First-principles data

Formula; Space group; System; Method; Remark; Result
cubic rocksalt (B1) Ga0.75Sc0.25N with 33.3% aluminum substitution on the cation sublattice; -; fully relaxed Ga20Al16Sc12N48 supercell, one special quasi-random structure; DFT-LDA; the same calculation in HSE06 missed its lab check; calculated bandgap energy (counting any defect levels) 1.9 eV
the gas-phase dissociative ionization e⁻ + FeH(CO)2 → FeH(CO) + CO⁺ + 2 e⁻; -; -; PBE0-D3(BJ)//ωB97X-D3(BJ); "not checked against measurements; a ground state's spin is unsure"; thermochemical onset at 0 K 14.75 eV
amorphous HfO2 surface with an OH density of 6.7 nm⁻²; -; "reaction O-[C3H7Cl2Si]* + HfCp(NMe2)3 → O-Hf(C5H5)(NMe2)2* + [C3H7Cl2Si]NMe2 (HfCp(NMe2)3 = (cyclopentadienyl)tris(dimethylamido)hafnium) at a full inhibitor layer of trichloro(propyl)silane (bound by Si(nPr)Cl3 + H* → SiC3H7Cl2* + HCl; 2.5 per nm²), 1.19 nm² supercell, gas pressure 10 Pa"; transition-state theory on optB88-vdW//r2SCAN+rVV10; "not checked against measurements; from a constrained structure, not a true saddle; one patch of a glass that a learned potential made; the final products' energy is unknown; with estimated vibrations"; "log10(r_net / s⁻¹) per site at 150 °C, competing reactions neglected -37.4; log10(r_net / s⁻¹) per site at 250 °C, competing reactions neglected -31.6; log10(r_net / s⁻¹) per site at 350 °C, competing reactions neglected -27.7"
reaction H2* → 2 H* on Si-terminated CoSi2(111) precovered with 16.1 Si per nm²; -; slab cell with a surface area of 1.12 nm²; rev-vdW-DF2; -; "dTS(H–H) of the breaking bond 1.02 angstrom; transition-state imaginary-mode wavenumber with immobile slab atoms, sign dropped 1168 cm^-1; net QTAIM charge on the adsorbate in the transition state -0.31 e; zero-point energy correction to the forward activation energy -0.03 eV"
a-Si3N4 surface bearing 4.3 NH2 groups and 4.3 NH groups per nm²; -; reaction N-H* + SiH3(nBu) → N-SiH2(nBu)* + H2 (SiH3(nBu) = butylsilane), in-plane cell area 1.16 nm²; optB88-vdW//r2SCAN+rVV10; "not checked against measurements; its edge-sharing tetrahedra may be unusually reactive; one patch of a glass that a learned potential made; the slab has a lower form"; "ΔE, separated reactants → adsorbed products -1.10 eV; ΔE_rxn (separated reactants → separated products) -1.02 eV; by-product desorption energy 0.08 eV"
a-Al2O3 (7.2 F/nm²); -; "surface Al atom (bonded to 5 O, and to F of the adsorbate; 5.5 Å below the adsorbate-free surface's top heavy atom) beside reacted HF (split into F (on Al) and H (on O)), adsorption density 0.90 nm⁻²"; r2SCAN ΔSCF on r2SCAN+rVV10 geometries; "its lab check passed, but had no case like this; one small patch, and a learned potential made the glass; the surface is metastable, as it has a lower form; other products may be lower"; "ΔBE(Al 2p3/2) vs. the substrate peak 0.03 eV; ΔBE_initial(Al 2p3/2) vs. substrate peak 0.05 eV; Al 2p3/2 core-level shift from the substrate line (final-state part only) -0.02 eV"
O adatom on the mixed Al/Sc-terminated Al3Sc(111) surface; -; O at its most stable site, 1.1 atoms/nm²; r2SCAN+rVV10 on rescaled rev-vdW-DF2 geometries; the same calculation in rev-vdW-DF2 missed its lab check on pure metals; O adsorption energy E_ads referenced to gas-phase H2O minus H2 (negative values are exothermic) -2.36 eV
gas-phase reaction ZnEt2(NMe3) → ZnEt2 + NMe3; -; -; CCSD(T)//PBE0-D3(BJ); not checked against measurements; bond dissociation enthalpy at 298 K 50.0 kJ mol⁻¹
gas-phase dissociation SbMe⁺ → Sb + CH3⁺; -; -; ωB97M-V//ωB97X-D3(BJ); not checked against measurements; dissociation energy D_0 3.98 eV
gas-phase protolysis SiH3N(CH3)2 + N2H4 → SiH2(N(CH3)2)(NHNH2) + H2; -; -; CCSD(T)//ωB97X-D3(BJ); the same calculation in ωB97M-V missed its lab check on activation energies; enthalpy of the singlet transition state relative to the separated reactants at 298 K 136.6 kJ mol⁻¹
Ti in place of one Al atom 4.7 Å below the Al(111) surface; -; -; r2SCAN+rVV10 on rescaled rev-vdW-DF2 geometries; the same calculation in rev-vdW-DF2 missed its lab check on pure metals; reaction energy ΔE for host + Ti(s) → Ti-substituted host + Al(s) -1.34 eV
the gas-phase dissociative electron attachment e⁻ + LiCl → Li + Cl⁻; -; -; B2GP-PLYP-D3(BJ)//ωB97X-D3(BJ); not checked against measurements; thermochemical onset at 0 K 1.19 eV
Mg-Hf co-doped wurtzite AlN with 8.33% Mg and 8.33% Hf on the cation sites; -; (0001)-oriented film at +2% biaxial strain, single Al40Mg4Hf4N48 special quasirandom structure; r2SCAN meta-GGA; not checked against measurements; "lattice constant a 3.238 angstrom; lattice parameter c 4.927 angstrom"
clean (0001) facet of Ru; -; "tetrakis(dimethylamido)hafnium adsorbed on a full inhibitor layer of iodoethane (bound by EtI → C2H4* + I* + ½ H2; 2.5 per nm²), less one molecule per cell,, in-plane cell area 1.57 nm²"; optB88-vdW//r2SCAN+rVV10; "not checked against measurements; the inhibitors move aside, over an unknown barrier"; adsorption energy of the intact molecule, negative when bound -0.82 eV
the reaction CH2NC* → CH2* + CN* on Al/Co-terminated CoAl(110); -; -; harmonic transition-state theory on rev-vdW-DF2; "this method missed its lab check on barriers; the program warned about an electronic state; the barrier may be far too high, as the path may not begin at the reactant's lowest pose"; "log10 of the forward rate constant in s⁻¹ at 200 °C 5.7; log10 of the forward rate constant in s⁻¹ at 300 °C 6.9; log10 of the forward rate constant in s⁻¹ at 400 °C 7.7; log10 of the reverse rate constant in s⁻¹ at 300 °C, per site at unit coverages 2.5"
the gas-phase dissociative ionization e⁻ + H2CN → HCN⁺ + H + 2 e⁻; -; parent molecule: methaniminyl radical; r2SCAN-D4//ωB97X-D3(BJ); not checked against measurements; thermochemical onset at 0 K 14.75 eV
H-terminated GaN(0001); -; neutral In atom on Ga's site, H coverage of 3/4 monolayer, surface supercell of 1.05 nm²; r2SCAN+rVV10; this method missed its lab check; "segregation energy from the fifth atomic layer to the top atomic layer (a covered site) (negative if favourable) -0.43 eV; segregation energy from the fifth atomic layer to the top atomic layer (a threefold site) (negative if favourable) -0.20 eV; ΔE_seg from the 5th to the 3rd atomic layer (negative favours segregation) 0.01 eV"
TiN (titanium nitride); Fm-3m; Ti lattice sites left vacant at random, mean over directions with stationary atoms, defect-to-lattice-site ratio 2.9:100, or 6% of the titanium positions; r2SCAN + Kubo-Greenwood on PBEsol geometries; not checked against measurements; "electrical resistivity in the T → 0 limit 24.3 μΩ cm; ratio of residual resistivity ρ0 to defect content 8.4 μΩ cm per % of sites"
zinc-blende boron nitride; -; P-for-B substitution, with 1 × 10²⁰ cm⁻³ of charge-neutral defects; HSE06 (partly with r2SCAN force constants) + T-matrix and Boltzmann transport; "the same calculation in r2SCAN missed its lab check; from a small supercell, whose images affect the defect strongly"; "phononic thermal conductivity kph at 200 K 781 W m⁻¹ K⁻¹; phononic thermal conductivity kph at 400 K 322 W m⁻¹ K⁻¹; phononic thermal conductivity kph at 600 K 263 W m⁻¹ K⁻¹"
wurtzite zinc oxide; -; S-for-O substitution, defect charge q = 0, n_def = 1 × 10^20 cm^-3, T = 300 K, RTA solution; HSE06 (partly with r2SCAN force constants) + T-matrix and Boltzmann transport; the same calculation in r2SCAN missed its lab check; "cut-off frequency below which phonon modes account for 50% of the lattice heat conduction 1.9 THz; phonon mean-free-path threshold below which 50% of heat conduction occurs 190 nm"
one K atom on suspended graphene bearing a triple-vacancy defect; -; -; RPBE on r2SCAN+rVV10 geometries; not checked against measurements; penetration barrier through the sheet from the landing site 4.80 eV
L12 YPt3; -; r2SCAN-optimized geometry; LAK + Boltzmann transport with a constant mean free path; the same calculation in r2SCAN missed its lab check; "1/(e·abs(mean RH)) at 295 K 2.08 ×10²² cm⁻³; μH/λ at 295 K (mean free path λ in nm) 2.75 cm²/Vs"
amorphous In-Ga-Zn oxide (In:Ga:Zn = 5:1:6); -; "In atom (bonded to 6 O; 4.00 Å from the defect) at an O vacancy holding one H (charge +1; as H on metal; the missing O was bonded to 2 In and 2 Zn; nearest metals Zn at 2.0 Å, In at 2.3 Å, Zn at 2.4 Å, In at 2.5 Å and Zn at 2.9 Å)"; LAK on r2SCAN geometries; "such values missed their lab check, which had only other elements; a learned potential made the glass"; C_Q(¹¹⁵In) -153 MHz
Ir; Fm-3m; interstitial P; r2SCAN meta-GGA; not checked against measurements; ΔEf relative to the most stable P site 1.96 eV
MoSi2 (molybdenum disilicide); I4/mmm; isolated 1.19 nm thick (101) slab, 12 atomic layers thick, terminated on each side by Si 0.99 Å above the next Mo plane before relaxation, current in the [1-1-1] direction at 300 K; r2SCAN meta-GGA; not checked against measurements; "ballistic-limit G/W (chemical potential shift Δμ = -0.2 eV) 6.34 G₀/nm; ballistic-limit G/W (chemical potential shift Δμ = -0.1 eV) 6.64 G₀/nm; ballistic-limit G/W (chemical potential shift Δμ = +0.1 eV) 5.76 G₀/nm; ballistic-limit G/W (chemical potential shift Δμ = +0.2 eV) 5.00 G₀/nm"
Ru segregant at the coincidence interface between Mo(110) and β-Si3N4(0001); -; area per solute 1.05 nm², supercell with 15:2 surface cells, rotation angle 19.5°, in-plane strains in Si3N4 of 3.6% and 1.5%; r2SCAN meta-GGA; "not checked against measurements; an idealized interface, with no sites tried inside the Si3N4; the fracture surfaces are metastable; includes a transfer of charge that parted faces wouldn't have"; surface segregation energy, substitutional solute in bulk Mo to the Si3N4 fracture surface, negative if bound 0.01 eV
pair of neutral O and Cs atoms in vacuum; -; lowest electronic state obtained, classical binary collision, repulsive part of the potential only, energy in the centre-of-mass frame; scalar-relativistic MP2; not checked against measurements; "cross section for momentum transfer at an energy of 100 eV 3.18 Å²; cross section for momentum transfer at an energy of 300 eV 1.94 Å²; cross section for momentum transfer at an energy of 1000 eV 0.937 Å²; cross section for momentum transfer at an energy of 3000 eV 0.429 Å²"
(001)-oriented tetragonal SrTiO3 with a clean SrO-terminated surface; -; etch step SF4(g) → F (on 2 Sr) + F (on 3 Sr and 1 Ti) + SF2 (on 2 O and 2 Sr) (SF4 breaking its S-F bond), 1.21 nm² slab cell; rev-vdW-DF2//r2SCAN+rVV10; "not checked against measurements; the path starts from an adduct; the saddle covers only a later part of the step"; "activation energy referenced to the starting configuration of the path 0.02 eV; ETS relative to the separated reactants -2.71 eV"
the aqueous cleavage of the Si-N bond of Si(CH3)2(NH2)-NHSiH3 (a cluster model of SiCN) by water (helped by H3PO4); -; 3 further explicit waters, etchant at 1 mol/L, associative path; r2SCAN-D4/SMD//B3LYP-D4; this method missed its lab check; "Gibbs free energy of the reactant complex relative to the separated reactants at 25 °C -23.7 kJ mol⁻¹; ΔG of TS1 for Si-O bond formation at 25 °C with respect to the separate reactants 16.9 kJ mol⁻¹; Gibbs free energy of the first intermediate (adduct) relative to the separated reactants at 25 °C 1.3 kJ mol⁻¹; Gibbs free energy of TS2 (2 H transfers) relative to the separated reactants at 25 °C 13.5 kJ mol⁻¹; Gibbs free energy change from the separated reactants to the second intermediate, an adduct, at 25 °C -36.1 kJ mol⁻¹; G_rel of the 3rd TS (Si-N bond-breaking step, T = 25 °C, zero at isolated reactants) -23.0 kJ mol⁻¹"
4H-silicon carbide; -; vacancy on the Si sublattice paired with antisite C on the Si sublattice, 4H polytype, charge -1, Cs symmetry, local vibrational mode: the highest of 3, mostly of atoms other than the defect's C, in a phonon gap; HSE06 at r2SCAN's lattice; "its lab check passed, but had no case like this; the ground state's spin is unsure"; harmonic vibrational frequency 723 cm^-1
(110) NiF2; -; reaction NiCl* + F* + SiCl4(g) → NiCl2* + SiFCl3(g) at a top Ni atom (originally bonded to 5 F), 1.20 nm² slab cell; HSE06-D3(BJ)//r2SCAN+rVV10; "not checked against measurements; a state may be metastable"; energy of reaction for ligand uptake -0.51 eV
T-phase (P4mm) BaTiO3 (001) layer between two grounded Au (001) contacts; -; 17 cation planes thick, ending in BaO, fcc Au strained to fit the film, abrupt single-domain model; PBEsol with a finer k-mesh on r2SCAN+rVV10 geometries; the same calculation in HSE06 missed its lab check; "electron Schottky barrier height with polarization pointing away from the interface 1.24 eV; electron injection barrier at the electrode to which the polarization points 0.83 eV; Φp (P pointing away from the interface) 0.58 eV; φBp at the interface where P points from the film into the electrode 0.98 eV"